Calculated properties

Be3CO2N2 in P-4m2
functional: GGA-PBE
density: 3.15 g/cm³
energy above competing phases: 140 meV/atom
cohesive energy: 5.93 eV/atom

trigonal intermetallic CaMgMnBi2 in P-3m1, trigonal
functional: HSE
largest atomic moment: 4.54 μB
magnetisation: 0.00 T
lead of parallel spins over the best other order: -128 meV per magnetic atom

rhombohedral CdCs6P2Te in R-3m, rhombohedral
functional: GGA-PBE
volume: 50.9 Å³ per atom

triclinic Pb8BeMn8O32B7 in P1, triclinic
functional: r²SCAN+U
bulk modulus: 68 GPa

trigonal ZnMnO2 (zinc manganese oxide) in P3m1, trigonal
functional: r²SCAN+U
largest atomic moment: 3.98 μB
magnetisation: 0.00 T
lead of parallel spins over the best other order: -110.7 meV per magnetic atom

Cs2OsCl6 in Fm-3m
functional: r²SCAN+rVV10
largest atomic moment: 1.21 μB
magnetisation: 0.09 T
lead of parallel spins over the best other order: 1 meV per magnetic atom

cubic CeB6 (cerium boride) in Pm-3m, cubic, spin polarization neglected
functional: r²SCAN
shear modulus: 122 GPa
Young's modulus: 298 GPa

hexagonal ZrLaSbO6 in P6322, hexagonal
functional: HSE
calculated band gap: 5.31 eV

tetragonal FeMnOF3 in P-421m, tetragonal
functional: r²SCAN+U
net moment: 0.00 μB per atom

monoclinic MgAcPTe in P21/c, monoclinic
functional: r²SCAN
density: 5.79 g/cm³
energy above competing phases: 77 meV/atom
cohesive energy: 4.08 eV/atom

2H delafossite InAgO2
functional: r²SCAN
density: 7.17 g/cm³

monoclinic AgAuCl4 (silver gold chloride) in C2/c, monoclinic
functional: r²SCAN
density: 4.68 g/cm³
energy above competing phases: 11 meV/atom
cohesive energy: 2.44 eV/atom

trigonal K2Fe4O7 (potassium iron oxide) in P-31m, trigonal
functional: GGA-PBE
density: 4.23 g/cm³
energy above competing phases: 32 meV/atom
cohesive energy: 4.73 eV/atom

cubic Cu2MgO4 (copper magnesium oxide) in Fd-3m, cubic
functional: GGA-PBEsol
largest atomic moment: 0.88 μB
magnetisation: 0.00 T
lead of parallel spins over the best other order: -25 meV per magnetic atom

tetragonal USbN in P4/nmm, tetragonal
functional: the free ion's multiplets
free f ion's effective moment at 300 K: 3.7 μB

CsCoO2 in C2/c
functional: r²SCAN
calculated band gap: 0.56 eV

monoclinic CaPtC2N2 in C2/m, monoclinic, gap: HSE06, wavelength: 589, thickness: 500
functional: r²SCAN with independent particles and HSE06's gap, at long wavelengths
long-wave refractive index by independent particles: 2.44
long-wave birefringence by independent particles: 0.609

monoclinic ZrLi2Br4Cl2 in Cc, monoclinic
functional: r²SCAN
density: 3.40 g/cm³
energy above competing phases: 6 meV/atom
cohesive energy: 3.69 eV/atom

rhombohedral LiNi2O4 (lithium nickel oxide) in R-3m, rhombohedral
functional: r²SCAN+U
volume: 9.3 Å³ per atom

Mn2Ga2S5 in P-3m1
functional: r²SCAN
energy of formation: -0.94 eV per atom

monoclinic RbFe2O4 (rubidium iron oxide) in C2/m, monoclinic
functional: r²SCAN+U
energy of formation: -1.55 eV per atom

orthorhombic WMo2B3 (tungsten molybdenum boride) in Cmcm, orthorhombic
functional: GGA-PBE
shear modulus: 192 GPa
Young's modulus: 479 GPa

trigonal intermetallic Ba3Sn8 in P-3m1, trigonal
functional: LDA
density: 5.89 g/cm³
states at Fermi level: 0.45 per eV per atom

monoclinic HfMo4Si3 (hafnium molybdenum silicide) in C2/m, monoclinic
functional: GGA-PBE
energy of formation: -0.48 eV per atom